Task: estimate the AM05 result for YMoN3 (Ama2) (-0.75% biaxial strain in the (010) plane).
Answer: calculated bandgap energy 0.96 eV

Q: What does sX-LDA give for In4AsPBi2 (I-4) (-0.75% biaxial strain in the (001) plane)?
A: The calculated bandgap energy is 0.00 eV.